Simulation summary

Crystal	Symmetry	System	Functional	Remark	Surface energy γ [J/m^2]
eta-carbide-type Zr3Zn3O (100)	-	-	r2SCAN	-	1.77
V5Si4	Pnma	(111) surface	r2SCAN	-	2.14
AgCdInSe3 (silver cadmium indium selenide)	No. 8	(100) surface	r2SCAN+rVV10	may be polar	0.52
La-Ni-Ga compound La3Ni6Ga2	No. 229	(310) surface, without spin polarization	r2SCAN	-	1.07
ZrTa2C2 (zirconium tantalum carbide)	No. 71	(105) surface	r2SCAN+rVV10	-	2.81
MgGe2Te4 (0001)	No. 166	-	r2SCAN+rVV10	-	0.18
orthorhombic LaGaO3 (120)	-	-	r2SCAN+rVV10	-	1.57
K2TiO3 (potassium titanium oxide)	No. 63	(111) surface	r2SCAN	-	0.56
Ag4Bi2O5 (silver bismuth oxide)	No. 52	(100) surface	r2SCAN	-	0.46
SrMgPt	Pnma	(001) surface	r2SCAN	-	0.81
La2O2Se (01-11)	No. 164	-	r2SCAN+rVV10	-	0.72
Hf5Si4 (hafnium silicide)	No. 92	(110) surface	r2SCAN	-	1.97
Sc3CrO6 (scandium chromium oxide)	No. 148	(0001) surface	r2SCAN+U	-	1.61
defect chalcopyrite ZnGa2Te4 (101)	No. 82	-	r2SCAN	-	0.37
HoCuAl	P-62m	(21-31) surface	r2SCAN	-	1.53
ordered PbZr0.5Ti0.5O3 (101)	No. 99	-	r2SCAN+rVV10	-	1.28
Fe3CuN (iron copper nitride)	No. 221	(210) surface	r2SCAN	-	1.90
Na2Cr2O7 (sodium chromium oxide)	No. 2	(001) surface, without spin polarization	r2SCAN	-	0.17
In3VO6 (indium vanadium oxide)	No. 148	(21-31) surface	r2SCAN+U	may be polar	1.23
Sr2CoNbO6	Fm-3m	(100) surface, no spin	r2SCAN	-	1.39
Ti(CO3)2 (10-2)	No. 14	-	r2SCAN	-	0.60
Bi2TeSe5	Cmcm	(130) surface	r2SCAN+rVV10	-	0.21
YRh5	P6/mmm	(20-21) surface	r2SCAN	-	1.93
GaHf3N2 (gallium hafnium nitride)	No. 194	(10-11) surface	PBEsol	-	2.00
Zr2Fe3Si (zirconium iron silicide)	No. 194	(11-21) surface	r2SCAN	-	2.42
SrCeO3	Pnma	(001) surface	r2SCAN	-	0.92
LaAsTe	Pnma	(101) surface	r2SCAN	-	0.67
In-Sn-Bi compound InSn4Bi	No. 12	(310) surface	r2SCAN	-	0.16
Pb3FeSn12Te16 (lead iron tin telluride)	No. 160	(11-20) surface	r2SCAN+rVV10	-	0.46
LaPdAs (lanthanum palladium arsenide)	No. 194	(10-12) surface	PBEsol	-	1.03
Ti3Co20B6	Fm-3m	(100) surface	r2SCAN	-	2.81
Ti-V-Ir compound Ti5VIr6	No. 71	(123) surface	r2SCAN	-	2.18